compound  space group  method  remark  energy of mixing ΔE_mix (reference states: Rh2AgCu3 and Ni2AgCu3, both in space group P4/mmm) [meV atom⁻¹]
Ag2Cu6Ni3Rh  I4mm  HSE06  doubtful: it includes the strain energy of another functional's geometry  -76.43